compound; space group; case; theory; calculated VBM–CBM gap [eV]
Pd8In; -; (110) film, about 12 Å thick ({100} on the underlying cubic axes), with Pt for the outermost Pd; GGA-PBEsol; 0.00
Y3CuAl3Si2; P-62m; (10-10) surface, 5.9 Å film; r2SCAN+SOC; 0.00